Calculated properties

1. YbIr2 (Fd-3m), Lu substituting for Yb, 1 in 8: MACE-MPA-0 (machine-learned potential) substitution energy -0.81 eV
2. monoclinic P2W, S-on-P substitution (S_P) (8-fold site), substitution level 1/24: r2SCAN substitution energy 0.60 eV
3. In8SeS7 (Pm), O substituting for S (site 4 of 7), 1 in 14: LDA (remark: doubtful: it includes the strain energy of another functional's geometry) substitution energy -1.16 eV
4. tetragonal InTe (I4/mcm), Lu substituting for In (10-fold site), 1 in 16: PBEsol (remark: doubtful: the cell's symmetry or starting geometry may have kept it from a lower structure) substitution energy -1.60 eV